Simulation summary

1. IrKLaO₄ (I4mm): SevenNet-l3i5 (machine-learned potential) isotropic shear modulus μ (Hill approximation) 47.94 GPa, E_VRH 127.2 GPa, elastic constant C11 216.6 GPa, elastic constant C12 48.08 GPa, elastic constant C13 82.98 GPa, elastic constant C33 246.4 GPa
2. Ba₃O₇Sn₂ (I4/mmm): rigid-ion Morse (force field) isotropic shear modulus μ (Hill approximation) 58.53 GPa, E_VRH 150.6 GPa, elastic constant C11 216.0 GPa, elastic constant C12 73.07 GPa, elastic constant C13 68.52 GPa, elastic constant C33 204.5 GPa
3. GaIn₂P₃ (P3m1): PBE isotropic shear modulus μ (Hill approximation) 35.36 GPa, E_VRH 89.45 GPa, elastic constant C11 114.8 GPa, elastic constant C12 38.83 GPa, elastic constant C13 33.36 GPa
4. matlockite ClFPb (P4/nmm): revPBE+D3(BJ) isotropic shear modulus μ (Hill approximation) 19.69 GPa, E_VRH 52.52 GPa, elastic constant C11 79.11 GPa, elastic constant C12 36.94 GPa, elastic constant C13 42.03 GPa
5. CrMoN₂ (R3̄m): SevenNet-0 (machine-learned potential) (remark: not the ground state) isotropic shear modulus μ (Hill approximation) 54.76 GPa, E_VRH 150.5 GPa, elastic constant C11 272.4 GPa, elastic constant C12 159.4 GPa, elastic constant C13 178.8 GPa, elastic constant C33 225.0 GPa
6. Al₂IrTa (I4̄m2): MACE-MPA-0 (machine-learned potential) isotropic shear modulus μ (Hill approximation) 58.21 GPa, E_VRH 159.9 GPa, elastic constant C11 267.2 GPa, elastic constant C12 185.8 GPa, elastic constant C13 183.2 GPa, elastic constant C33 253.9 GPa
7. ZnF2 (Pbcn): CHGNet 0.3.0 (machine-learned potential) isotropic shear modulus μ (Hill approximation) 25.17 GPa, E_VRH 69.26 GPa, ν (Hill average) 0.376, longitudinal wave velocity of the polycrystalline aggregate 5.157 km/s, polycrystalline transverse sound velocity 2.302 km/s, Debye temperature from elastic constants 337.3 K; vs measured: ZnF2 (P42/mnm): Debye temperature 280 K (effective value from Lamb-Mössbauer factor, 67Zn Mössbauer recoil-free fraction); ZnF2 (rutile, P42/mnm): shear modulus 39.37 GPa (296 K, Hill average from single-crystal elastic constants, ultrasonic pulse), Poisson's ratio 0.341 (298 K, Hill average of single-crystal constants, ultrasonic pulse), longitudinal speed of sound 5.643 km/s (296 K, isotropic Hill average from single-crystal elastic constants, ultrasonic pulse), transverse speed of sound 2.82 km/s (296 K, isotropic Hill average from single-crystal elastic constants, ultrasonic pulse)
8. 1T-HfSe2 (P-3m1): PBE+D3(BJ) isotropic shear modulus μ (Hill approximation) 27.48 GPa, E_VRH 66.15 GPa, elastic constant C11 120.6 GPa, elastic constant C12 23.37 GPa, elastic constant C13 9.09 GPa
9. MoS₄Ti (P6̄m2): GFN1-xTB (tight binding) (remark: doubtful: it relaxed to a cell whose proportions differ from the given one's by over 8%) isotropic shear modulus μ (Hill approximation) 18.26 GPa, E_VRH 49.27 GPa, elastic constant C11 138.6 GPa, elastic constant C12 49.45 GPa, elastic constant C13 15.44 GPa
10. NbO₄Ti (Pmn2₁): PET-MAD-S 1.6 (machine-learned potential) isotropic shear modulus μ (Hill approximation) 88.25 GPa, E_VRH 233.5 GPa, ν (Hill average) 0.323, longitudinal wave velocity of the polycrystalline aggregate 8.119 km/s, polycrystalline transverse sound velocity 4.154 km/s, Debye temperature from elastic constants 621.4 K
11. Al₅As₃PSb (Cm): PET-MAD-S 1.6 (machine-learned potential) isotropic shear modulus μ (Hill approximation) 38.44 GPa, E_VRH 96.41 GPa, ν (Hill average) 0.254, empirical Vickers hardness estimate 5.805 GPa, longitudinal wave velocity of the polycrystalline aggregate 5.688 km/s, polycrystalline transverse sound velocity 3.267 km/s
12. LiLa2ZnTl2 (P-6m2): MACE-MPA-0 (machine-learned potential) isotropic shear modulus μ (Hill approximation) 23.37 GPa, E_VRH 58.05 GPa, elastic constant C11 82.75 GPa, elastic constant C12 29.14 GPa, elastic constant C13 23.35 GPa, elastic constant C33 41.63 GPa